DFT results

RbAgC2 (P4/mmm)
functional: rSCAN
formation energy: 0.29 eV atom⁻¹

Al₂PbZrO₆ (R3, #146), R3 order with 54% unlike pairs
functional: PBEsol
formation energy: -2.71 eV atom⁻¹

AsS (P6₃mc, #186)
functional: MACE-MPA-0 (machine-learned potential)
remark: doubtful: it includes the strain energy of another functional's geometry
formation energy: 0.35 eV atom⁻¹
experimental value: AsS (β, realgar): formation enthalpy = -0.161 eV/atom (298.15 K)

BaCuZn3 (Pm-3m)
functional: MACE-MPA-0 (machine-learned potential)
formation energy: -0.08 eV atom⁻¹

MnCo2In3 (P4/mmm)
functional: LDA
formation energy: 0.15 eV atom⁻¹

AgCu₄Mg₃Zn (Fmm2, #42)
functional: r²SCAN
formation energy: -0.02 eV atom⁻¹

C₁₆H₁₁BrO (P1, #1)
functional: LDA
remark: doubtful: it includes the strain energy of another functional's geometry
formation energy: -0.09 eV atom⁻¹

NbOBrI₂ (C2/m, #12)
functional: MACE-MPA-0+D3(BJ) (machine-learned potential)
formation energy: -1.45 eV atom⁻¹

Pd₃Cu₂AgIn₂ (R3m, #160)
functional: HSE06
formation energy: -0.42 eV atom⁻¹

CdIn₂O₄ (P4̄2m, #111)
functional: r²SCAN
formation energy: -1.40 eV atom⁻¹

FeMnSe₃ (P2₁/m, #11)
functional: PBEsol
formation energy: -0.36 eV atom⁻¹

Pd₅AgP (P4/mmm, #123)
functional: PET-OMat-S (machine-learned potential)
formation energy: -0.32 eV atom⁻¹

AgLaPt₂Al₂ (P3̄m1, #164)
functional: PET-MAD-S 1.6 (machine-learned potential)
formation energy: -0.96 eV atom⁻¹

ScLaRu₂O₆ (C2/m, #12)
functional: MACE-MPA-0 (machine-learned potential)
formation energy: -1.91 eV atom⁻¹

Ce₂AgAuSi₂ (P3m1, #156)
functional: PBEsol
formation energy: -0.58 eV atom⁻¹

Sb₄SeTe₅ (Imm2, #44)
functional: r²SCAN
formation energy: 0.03 eV atom⁻¹